Calculated properties

Ru3IrHgSb9Te3 [R3, rhombohedral] by DFT (r2SCAN) -> energy above competing phases 7 meV/atom
CuAgAsP3 [P21/c, monoclinic] by hybrid DFT (HSE06) -> calculated least direct gap 1.14 eV
Mg2Si5O12 [I222, orthorhombic] by DFT (r2SCAN) -> density 2.38 g/cm³, energy above competing phases 48 meV/atom, cohesive energy 6.20 eV/atom
PtB5P7O26 [P2, monoclinic] by DFT (r2SCAN) -> formation energy -2.28 eV per atom
Li2W4O8I3Br7 [P-1] by G0W0@r²SCAN (with r²SCAN's spin-orbit coupling added) -> calculated least direct gap by G0W0 with spin-orbit coupling 1.47 eV, calculated excess of the least direct gap over the band gap by G0W0 with spin-orbit coupling 0.22 eV
PrFeO4 [Cmc21, orthorhombic], double counting: following, bands: pbesol, kelvin: 600, wavelength: 633 by PBEsol+DMFT at 600 K with no U on the anions (remark: 4f levels left out) -> gap of the paramagnet in DMFT's optics 0.4 eV, reflectance at 633 nm by DMFT 37 %, absorption coefficient at 633 nm by DMFT 32.7 per μm, photon energy at which an insulator's absorption reaches 5 per μm by DMFT 0.8 eV, solar absorptance of a 200 nm film by DMFT 93 %
Fe2Ga3N5 [Cmc21, orthorhombic] by DFT (r2SCAN) -> bulk modulus 186 GPa
MgRu2O8(314) surface [P1, triclinic] by r²SCAN+rVV10 (remark: perhaps lowered by a distortion) -> surface energy 0.25 J/m²